MgSiO3 in R3c; SOGGA11-X; calculated electronic band gap: 9.90 eV; vs measured: MgSiO3 (enstatite, Pbca): band gap 8.8 eV (300 K, normal-incidence specular reflectance)
RuPdSi₂ in Pmc2₁; PET-OMat-S (machine-learned potential); mean atomic volume: 14.2 Å^3/atom
MgFe₂O₃ in Immm; PBEsol+SOC; D(E) averaged from about 0.4 eV below to about 0.4 eV above E_F: 0.457 states/eV per atom; maximum local spin moment: 3.571 Bohr magnetons; maximum magnitude of the site-projected orbital moment: 0.066 Bohr magnetons
alpha-AgGaO₂ in R3̄m; HSE; calculated smallest valence-to-conduction band gap at the same k-point: 3.419 eV; vs measured: AgGaO2 (β, cristobalite structure, Pna21): band gap 2.18 eV
LaYRu₂Co₂B₄ in C222, -0.75% uniaxial strain along [100]; r²SCAN; D(E) averaged from about 0.2 eV below to about 0.2 eV above E_F: 0.260 states/eV per atom; ΔE vs. the undeformed cell: 0.802 meV/atom; σ_uniaxial (tensile > 0): -2.337 GPa
Li2CdSiSeTe3 in Cm; HSE; formation energy per atom: -0.71 eV/atom
CuMg₂As₂O₈ in P1̄; LDA+U; maximum local spin moment: 0.690 Bohr magnetons
Mo2IrNi in I4/mmm; GGA-PBEsol; direction-averaged ρλ: 8.660 10⁻¹⁶ Ω m²; (ρλ)_ab: 7.138 10⁻¹⁶ Ω m²; ρλ figure of merit for c-axis transport: 15.10 10⁻¹⁶ Ω m²; Poisson's ratio (Voigt–Reuss–Hill average): 0.309; longitudinal sound velocity v_l (polycrystalline): 5.942 km s⁻¹; isotropic aggregate V_S: 3.126 km s⁻¹
RuAl in Pm; r²SCAN; density ρ: 7.774 g/cm³; mean nearest-neighbor separation: 2.516 Å; a: 6.190 Å; b-axis lattice constant: 3.003 Å; cell length c: 6.569 Å; lattice angle β of the conventional cell: 116.4 deg; vs measured: RuAl (CsCl type (B2), Pm-3m): density 7.87 g/cm³ (theoretical density)
TiCu3 in Pmmn, -3% uniaxial strain along [010], other dimensions held; r2SCAN+D3(BJ)-ATM; D(E) averaged from about 0.2 eV below to about 0.2 eV above E_F: 0.607 states/eV per atom; ΔE vs. the undeformed cell: 8.958 meV/atom; σ_uniaxial (tensile > 0): -8.054 GPa
MgZn2Se3 in Imm2; r²SCAN; harmonic average of the effective mass of holes over crystal directions: 0.367 m₀
HfZr₃Pd₂ in P4mm; GGA-PBEsol; bulk modulus: 138 GPa
HgZn₇S₆Te₂ in P3m1, +2% biaxial strain in the (0001) plane; r²SCAN; ΔE vs. the undeformed cell: 6.902 meV/atom; average in-plane normal stress (+ tensile, − compressive): 2.384 GPa
Mg4BeCdTe6 in Cm; evGW@r2SCAN; calculated electronic band gap: 3.88 eV
MgCd₃Te₄ in C2/m; PET-OMat-S (machine-learned potential); mean atomic volume: 29.0 Å^3/atom
CrB-type YSi in Cmcm, -0.8% uniaxial strain along [100]; PET-OMat-S (machine-learned potential); lowest optical-branch frequency at the BZ center (negative for an imaginary mode): 143.1 1/cm
Hf₄V₃MoGa₄ in I4̄2m; PET-OMat-S (machine-learned potential); formation energy per atom: -0.35 eV/atom
MgZnO2 in C2/m, -2% uniaxial strain along [010]; HSE; calculated electronic band gap: 4.03 eV; vs measured: Mg0.5Zn0.5O (alloy): band gap 4.5 eV (film, metastable solid solution)
Zn₂Cd₄SeTe₅ in P3m1; HSE; formation energy per atom: -0.62 eV/atom
In₂Ga₂PAs₃ in P3m1, +2.4% uniaxial strain along [0001]; GGA-PBEsol; mean atomic volume: 25.1 Å^3/atom
Sr₄Au₄As₃P in Imm2, -0.5% biaxial strain in the (001) plane; GGA-PBEsol (remark: without LO-TO splitting); highest Γ-point phonon frequency: 309 1/cm
Na2Rh in Fm-3m, at 4 GPa; GGA-PBEsol; calculated electronic band gap: 0.00 eV
Pt₅InAl₄ in P4/mmm; HSE; calculated electronic band gap: 0.00 eV
GeCl₄ in I4̄2m; r2SCAN+D3(BJ); lowest optical-branch frequency at the BZ center (negative for an imaginary mode): 58.60 1/cm